Simulation summary

TiRhAuZn (P4mm) by r²SCAN => field gradient Vzz (Rh) -1.07 ×10²¹ V/m²